[r2SCAN+rVV10] Ba5 Cd2 Li4 S9 (space group R-3m, #166): volume per atom = 25.9 Å3/atom